Calculated properties

MoSeTe in Pnnm, orthorhombic, sheet, layer number N = 1; DFT (r2SCAN) (remark: doubtful: it includes the strain energy of another functional's geometry); energy of formation -0.49 eV per atom
Pt3NiAl5 in P3m1, trigonal; DFT-PBEsol; energy of formation -0.70 eV per atom
AgZnPS2O2 in C2, monoclinic; DFT (LDA) (remark: doubtful: it includes the strain energy of another functional's geometry); energy of formation -1.11 eV per atom
AuGaS2 in Cc, monoclinic; DFT-PBEsol; energy of formation -0.43 eV per atom
Pd2Co2Ni2Ge3 in Amm2; DFT-PBEsol; energy of formation -0.32 eV per atom
CuHfP2 in P4/nmm, tetragonal; WC; energy of formation -0.78 eV per atom
Nb5Ge in Cmmm, orthorhombic; DFT-PBEsol; energy of formation -0.19 eV per atom
MgLuAlO4 in R3m, rhombohedral; DFT-PBEsol; energy of formation -3.14 eV per atom
Ga2Te5 in C2/m; HSE06+D3(BJ); energy of formation -0.27 eV per atom
Rh4As4TeSe3 in R3, rhombohedral; DFT (r2SCAN); energy of formation -0.62 eV per atom
Ca3Mg4 in P63/m, hexagonal; DFT (LDA) (remark: doubtful: it includes the strain energy of another functional's geometry); energy of formation -0.02 eV per atom
BaAu2Ga2 in I4/mmm, tetragonal; DFT (r2SCAN); energy of formation -0.62 eV per atom